{"formula": "ordered ZnGeP₁.₅Sb₀.₅", "sg": "C2", "case": "-2.4% uniaxial strain along [010]", "xc": "PBEsol", "lowest zone-centre optic mode frequency (negative when imaginary) [cm^-1]": 73.09}